Computed values

Formula  System  Theory  Remark  Result
TiN(100) (clean surface)  bis(ethylbenzene)molybdenum adsorbed on a full inhibitor layer of pyridine (bound by pyridine → C5H4N* + ½ H2; 4.5 per nm²), 1.78 nm² cell  transition-state theory on rev-vdW-DF2//r2SCAN+rVV10  not checked against measurements; a structure isn't fully relaxed; its electronic state is in doubt; with estimated vibrations  log10 of the rate constant of molecular desorption in s⁻¹ (150 °C) 12.7
W(110) (clean surface)  Mo(C6H6)2 adsorbed on a full inhibitor layer of (dimethylamino)trimethylsilane (bound by SiMe3(NMe2) → SiC5H14N* + ½ H2; 2.0 per nm²), 1.48 nm² cell  transition-state theory on rev-vdW-DF2//r2SCAN+rVV10  not checked against measurements; a structure isn't fully relaxed; it binds more strongly between the inhibitors; rates may be too high at low temperature; the adsorbed precursor has a lower state, perhaps behind a barrier; with estimated vibrations  log10 of the rate constant of molecular desorption in s⁻¹ (150 °C) 12.4
amorphous TiO2 surface with an OH density of 4.1 nm⁻²  tetrakis(dimethylamido)titanium adsorbed on a full inhibitor layer of (dimethylamino)trimethylsilane (bound by SiMe3(NMe2) + H* → SiC3H9* + C2H7N; 3.4 per nm²), 1.46 nm² cell  transition-state theory on r2SCAN+rVV10  not checked against measurements; one patch of a glass that a learned potential made; with estimated vibrations  log10 of the rate constant of molecular desorption in s⁻¹ (150 °C) 12.7
Ru(0001) (clean surface)  tetrakis(ethylmethylamido)hafnium adsorbed on a full inhibitor layer of 3-hexyne (bound by hexyne → C6H9* + ½ H2; 3.2 per nm²), 1.57 nm² cell  transition-state theory on optB88-vdW//r2SCAN+rVV10  not checked against measurements; with estimated vibrations  log10 of the rate constant of molecular desorption in s⁻¹ (150 °C) 9.1; log10 of the rate constant of molecular desorption in s⁻¹ (250 °C) 11.3; log10 of the rate constant of molecular desorption in s⁻¹ (350 °C) 12.8
amorphous SiO2 with 4.1 OH per nm²  tetrakis(dimethylamido)hafnium adsorbed on a full inhibitor layer of trimethoxy(propyl)silane (bound by Si(nPr)(OMe)3 + H* → SiC5H13O2* + CH4O; 2.8 per nm²), 1.45 nm² cell  transition-state theory on optB88-vdW//r2SCAN+rVV10  not checked against measurements; one patch of a glass that a learned potential made; the slab has a lower form; with estimated vibrations  log10 of the rate constant of molecular desorption in s⁻¹ (150 °C) 9.2; log10 of the rate constant of molecular desorption in s⁻¹ (250 °C) 11.1; log10 of the rate constant of molecular desorption in s⁻¹ (350 °C) 12.4
bare Cu(111)  tetrakis(ethylmethylamido)hafnium adsorbed on a full inhibitor layer of butylphosphonic acid (bound by BuPO3H2 → PC4H10O3* + ½ H2; 5.4 per nm²), 1.48 nm² cell  transition-state theory on optB88-vdW//r2SCAN+rVV10  not checked against measurements; with estimated vibrations  log10 of the rate constant of molecular desorption in s⁻¹ (150 °C) 11.9
Cu2O(100) slab with 5.6 bridge-bonded OH per nm² (native Cu oxide model)  bis(ethylcyclopentadienyl)ruthenium adsorbed on a full inhibitor layer of (dimethylamino)trimethylsilane (bound by SiMe3(NMe2) + H* → SiC3H9* + C2H7N; 2.8 per nm²), 1.43 nm² cell  transition-state theory on rev-vdW-DF2//r2SCAN+rVV10  not checked against measurements; with estimated vibrations  log10 of the rate constant of molecular desorption in s⁻¹ (150 °C) 12.0
β-Si3N4(0001) with 6.0 Cl and 6.0 NH per nm²  aniline adsorbed, 1.50 nm² cell  transition-state theory on ωB97M-V//r2SCAN+rVV10  not checked against measurements  log10 of the rate constant of molecular desorption in s⁻¹ (150 °C) 12.2; log10 of the rate constant of molecular desorption in s⁻¹ (250 °C) 13.0
amorphous MoO3, OH coverage 4.1 nm⁻² (native MoOx model)  H2 adsorbed, 1.46 nm² cell  transition-state theory on r2SCAN+rVV10  not checked against measurements; one patch of a glass that a learned potential made  log10 of the rate constant of molecular desorption in s⁻¹ (450 °C) 13.1
amorphous Ta2O5 surface with an OH density of 4.7 nm⁻²  tricarbonyl(trimethylenemethane)ruthenium adsorbed on a full inhibitor layer of aniline (bound by aniline + OH* → C6H6N* + H2O; 3.9 per nm²), 1.27 nm² cell  transition-state theory on HSE06-D3(BJ)//r2SCAN+rVV10  not checked against measurements; one patch of a glass that a learned potential made; the slab has a lower form; with estimated vibrations  log10 of the rate constant of molecular desorption in s⁻¹ (150 °C) 12.2
a-WO3 surface (4.1 OH nm⁻²) representing the native oxide of tungsten  tetrakis(dimethylamido)hafnium adsorbed on a full inhibitor layer of (dimethylamino)trimethylsilane (bound by SiMe3(NMe2) + H* → SiC3H9* + C2H7N; 2.7 per nm²), 1.46 nm² cell  transition-state theory on r2SCAN+rVV10  not checked against measurements; one patch of a glass that a learned potential made; with estimated vibrations  log10 of the rate constant of molecular desorption in s⁻¹ (150 °C) 12.4
4H-SiC(0001), with one H on each top Si atom  HfCl4 adsorbed, 0.98 nm² cell  transition-state theory on optB88-vdW//r2SCAN+rVV10  not checked against measurements; on the hexagonally stacked one of this polytype's two terraces  log10 of the rate constant of molecular desorption in s⁻¹ (150 °C) 12.1; log10 of the rate constant of molecular desorption in s⁻¹ (250 °C) 12.9